Task: estimate the r2SCAN meta-GGA result for CdZnSe2 (P3m1, no. 156).
Answer: average volume per atom 25.7 Å3/atom

Task: estimate the TPSS result for Pb2SSe (R-3m, no. 166) (+4.5% biaxial strain in the (0001) plane, other dimensions held).
Answer: E_strained − E_unstrained 38.44 meV per atom and mean biaxial stress (tension positive) 4.450 GPa

Task: estimate the HSE06@PBE result for CaSO4 (F-43m, no. 216).
Answer: computed minimum direct band gap 6.686 eV

Task: estimate the r2SCAN meta-GGA result for Pt3Ni4 (C2/m, no. 12) (spins ferromagnetic) (remark: doubtful: it includes the strain energy of another functional's geometry).
Answer: E_f -0.06 eV per atom